Simulation summary

Q: What does r2SCAN-D4//ωB97X-D3(BJ) give for the gas-phase ligand exchange AlF3 + Si(CH3)3(N(CH3)2) → Al(N(CH3)2)F2 + SiF(CH3)3 (remark: not checked against measurements; the saddle lies below the separated products)?
A: The activation enthalpy at 298 K (from separated reactants, singlet path) is -60.3 kJ/mol.

Q: What does PW6B95-D3(BJ)//ωB97X-D3(BJ) give for the gas-phase insertion pathway from SiCl4 + GeH2 to GeH2ClSiCl3 (remark: the same calculation in ωB97M-V missed its lab check on activation energies)?
A: The activation enthalpy at 298 K (from separated reactants, singlet path) is 0.1 kJ/mol.

Q: What does PBE0-D3(BJ)//ωB97X-D3(BJ) give for gas-phase silyl group transfer between Al(CH3)2Cl and Si2Cl6 producing Al(SiCl3)(CH3)Cl and SiCl3CH3 (remark: not checked against measurements)?
A: The activation enthalpy at 298 K (from separated reactants, singlet path) is 90.3 kJ/mol.

Task: estimate the PBE0-D3(BJ)//ωB97X-D3(BJ) result for the gas-phase protolysis InCp + N2H4 → In(NH2NH) + CpH (remark: the same calculation in ωB97M-V missed its lab check on activation energies; the saddle lies below the separated products).
Answer: activation enthalpy at 298 K (from separated reactants, singlet path) 92.3 kJ/mol

Task: estimate the r2SCAN-D4//ωB97X-D3(BJ) result for the gas-phase insertion Pt(CH3)3Cp + SiHCl → Pt(SiHClCH3)(CH3)2Cp (remark: the same calculation in ωB97M-V missed its lab check on activation energies).
Answer: activation enthalpy at 298 K (from separated reactants, singlet path) -12.3 kJ/mol

Q: What does ωB97M-V//ωB97X-D3(BJ) give for the gas-phase protolysis WO(CH3O)2F2 + CH3OH → WO(CH3O)3F + HF (remark: this method missed its lab check on activation energies; the saddle lies below the separated products)?
A: The activation enthalpy at 298 K (from separated reactants, singlet path) is -12.2 kJ/mol.

Q: What does PW6B95-D3(BJ)//ωB97X-D3(BJ) give for the gas-phase reaction Rh(C5H4CH3)(C6H8) + N2H4 → Rh(NH2NH)(C6H8) + C5H5CH3 (MeCpH: 1-methylcyclopentadiene, chd: 1,3-cyclohexadiene) (remark: the same calculation in ωB97M-V missed its lab check on activation energies)?
A: The activation enthalpy at 298 K (from separated reactants, singlet path) is 152.7 kJ/mol.

Q: What does r2SCAN-D4//ωB97X-D3(BJ) give for the homogeneous gas-phase protolytic reaction between BI2CH3 and HI producing BI3 and CH4 (remark: the same calculation in ωB97M-V missed its lab check on activation energies)?
A: The activation enthalpy at 298 K (from separated reactants, singlet path) is 100.3 kJ/mol.

Q: What does ωB97M-V//ωB97X-D3(BJ) give for the gas-phase ligand exchange Ir(Me-amd)(CO)2 + SiH2Cl2 → IrCl(CO)2 + SiH2ClN(C(CH3)(NCH3))(CH3) (Me-amd: N,N'-dimethylacetamidinate) (remark: not checked against measurements; the saddle lies below the separated products)?
A: The activation enthalpy at 298 K (from separated reactants, singlet path) is 34.5 kJ/mol.

Q: What does r2SCAN-D4//ωB97X-D3(BJ) give for the abstraction Ga(CH3)3(g) + CF3(g) → Ga(CH2)(CH3)2(g) + CHF3(g) (remark: the same calculation in ωB97M-V missed its lab check on activation energies)?
A: The activation enthalpy at 298 K (from separated reactants, doublet path) is 14.9 kJ/mol.

Task: estimate the PW6B95-D3(BJ)//ωB97X-D3(BJ) result for the gas-phase abstraction Cu(Me-amd) + Cl → Cu(CH3NC(CH2)NCH3) + HCl (Me-amd: N,N'-dimethylacetamidinate) (remark: the same calculation in ωB97M-V missed its lab check on activation energies; the saddle lies below the separated products).
Answer: activation enthalpy at 298 K (from separated reactants, doublet path) -30.8 kJ/mol

Task: estimate the r2SCAN-D4//ωB97X-D3(BJ) result for the homogeneous gas-phase protolytic reaction between VCl4 and N2H4 producing V(NH2NH)Cl3 and HCl (remark: the same calculation in ωB97M-V missed its lab check on activation energies; the saddle lies below the separated products).
Answer: activation enthalpy at 298 K (from separated reactants, doublet path) -35.2 kJ/mol

Task: estimate the PW6B95-D3(BJ)//ωB97X-D3(BJ) result for the formation of PtH(SiHCl2)(CH3)2(CO)2 from Pt(CH3)2(CO)2 and SiH2Cl2 by gas-phase oxidative addition (remark: the same calculation in ωB97M-V missed its lab check on activation energies).
Answer: activation enthalpy at 298 K (from separated reactants, singlet path) 77.9 kJ/mol

Task: estimate the PW6B95-D3(BJ)//ωB97X-D3(BJ) result for In(CH3)3 + SnCl4 → In(CH3)2Cl + Sn(CH3)Cl3 (gas-phase ligand exchange) (remark: not checked against measurements).
Answer: activation enthalpy at 298 K (from separated reactants, singlet path) 4.2 kJ/mol

Q: What does ωB97M-V//ωB97X-D3(BJ) give for the gas-phase protolysis Ni(CH2CHCH2)Cp + HBr → NiCpBr + CH3CHCH2 (remark: this method missed its lab check on activation energies)?
A: The activation enthalpy at 298 K (from separated reactants, triplet path) is 62.6 kJ/mol.

Q: What does ωB97M-V//ωB97X-D3(BJ) give for TaH3I2 + SiH4 → TaH4I + SiH3I (gas-phase ligand exchange) (remark: not checked against measurements; the saddle lies below the separated products)?
A: The activation enthalpy at 298 K (from separated reactants, singlet path) is 53.7 kJ/mol.